Calculated properties

With HSE12, we obtain for the (010) fergusonite gadolinium tantalate surface in C2/c (5.5 Å thick film) a largest spin moment on one atom of 6.920 μB. Calculations on the (11-20) SrCoSeO6 surface in P312 (4.9 Å thick film) with DFT-PBEsol yield a largest spin moment on one atom of 1.784 μB. Calculations on Tl2VCl3F3 in Fmm2 with DFT-HSE06 yield a largest spin moment on one atom of 0.973 μB. With DFT-HSE06, we obtain for Mg5CuNi2O8 in P4/mmm (remark: doubtful) a largest spin moment on one atom of 1.728 μB. Calculations on the (11-20) Ho2CF2 surface in P-3m1 (7.2 Å thick film) with DFT-PBEsol yield a largest spin moment on one atom of 3.773 μB. Calculations on a two-dimensional structure of NpOI in P4/nmm (3-layer) with rVV10+SOC yield a largest spin moment on one atom of 3.605 μB and a largest orbital moment on one atom, in size of 2.897 μB. Calculations on MnBiS2Br in C2/m with r2SCAN+rVV10 (remark: not the ground state) yield a largest spin moment on one atom of 4.564 μB. Calculations on potassium manganese chloride in P-1 with DFT (LDA) yield a largest spin moment on one atom of 4.496 μB. Measurements on KMnCl3 (orthorhombic, Pnma) find an ordered moment of 3.78 μB (for Mn, 1.4 K). Calculations on the (10-10) K2MnGeF6 surface in R-3 (7.0 Å thick film) with HSE12 yield a largest spin moment on one atom of 4.266 μB. Calculations on a (11-20) slab of potassium hexafluoroiridate(V) in R-3m (3.8 Å thick film) with DFT-r2SCAN yield a largest spin moment on one atom of 1.065 μB. With DFT-r2SCAN, we obtain for the (010) Cu3O2F2 surface in P21/c (6.0 Å thick film) (remark: doubtful: two programs disagree under PBEsol) a largest spin moment on one atom of 0.693 μB. Calculations on Sm6O6TeS2 in P-31m with DFT-r2SCAN yield a largest spin moment on one atom of 4.885 μB.